Computed values

- KCdSb (P4/nmm, No. 129), uniaxial [110] strain of +1.5%: DFT (r2SCAN) (remark: without LO-TO splitting) highest zone-center phonon frequency 143 cm-1